DFT results

CaSO₄ (calcium sulfate) (F4̄3m), under 3 GPa pressure
functional: PBEsol+D3
me*: 0.71 m0

BaO₂ (barium peroxide) (Pnma), under 4.5 GPa pressure
functional: PBE
remark: doubtful
me*: 2.10 m0

YScInN₃ (P3m1)
functional: LDA
me*: 0.47 m0

Hf₂ZrSnSe₈ (I4̄2m)
functional: optB88-vdW
me*: 0.62 m0